{"compound": "amorphous InGaZnO4 quenched at 270 K/ps", "system": "O atom (neighbours Ga at 1.88 Å (which has 3 O), Zn at 2.05 Å (5 O), Zn at 2.10 Å (4 O), In at 2.17 Å (6 O); 2.9 Å from the defect) at an O vacancy (charge +1; the missing O was bonded to 1 In, 1 Ga and 2 Zn; nearest metals Ga at 1.6 Å, Zn at 2.1 Å, In at 2.3 Å, Zn at 2.7 Å and Ga at 3.4 Å)", "method": "HSE06 on r2SCAN geometries", "remark": "not checked against measurements; a learned potential made the glass; the structure isn't a minimum in HSE06; this form is never the stable one in HSE06", "isotropic ¹⁷O hyperfine coupling [MHz]": -35.4, "principal ¹⁷O hyperfine value (smallest in size) [MHz]": -22.9, "principal ¹⁷O hyperfine value (middle in size) [MHz]": -23.3, "principal ¹⁷O hyperfine value (largest in size) [MHz]": -60.1}